{"compound": "MgSc2Ga2", "space_group": "#127", "system": "(001)-plane biaxial strain: +1.5%, cell clamped out of plane", "method": "r²SCAN", "mean NN distance [Å]": 2.730, "d_min(Ga–first shell) [Å]": 2.541, "longest center-to-vertex distance in the Ga coordination polyhedron [Å]": 2.928}
{"compound": "Sc3Y2AlN6", "space_group": "#156", "system": "at the lattice parameters of Sc3In2AlN6", "method": "PBE", "mean NN distance [Å]": 2.056, "average of the 4 shortest interatomic distances from the Y site [Å]": 2.190}